DFT results

[GGA-PBEsol] Ti3MoC3 (Cmcm), (001) surface: vacuum work function = 4.22 eV
[r2SCAN+D4] 2H-NbS2 (P63/mmc), (0001) surface: vacuum work function = 6.25 eV
[r2SCAN meta-GGA] Ta4GeB(001) surface (P4/mcc): vacuum work function = 4.79 eV
[r2SCAN+rVV10] ScTiO(001) surface (P4/nmm): vacuum work function = 1.63 eV
[r2SCAN meta-GGA] ZrAg2Si2(112) surface (I4/mmm): vacuum work function = 4.53 eV
[r2SCAN+rVV10] NaMo3Te3(11-20) surface (P63/m): vacuum work function = 4.26 eV
[r2SCAN+rVV10] Lu2GeTe (I41/amd), (101) surface: vacuum work function = 3.89 eV
[r2SCAN meta-GGA] Pd5AlP(101) surface (P4/mmm): vacuum work function = 4.44 eV